Calculated properties

formula; case; method; remark; harmonic wavenumber [cm-1]; harmonic wavenumber with D in place of H [cm-1]
bare silicon (001) surface with a 2×1 reconstruction; band of the symmetric Ge-Si stretch of SiH2 bonded to two Ge (one mode per cell) at the reacting site after the step SiH2(g) → SiH2* (at the two atoms of one dimer (bare Ge and bare Ge)), cell covering 2.4 square nanometres; r²SCAN+rVV10; the product may have lower forms; 394; 382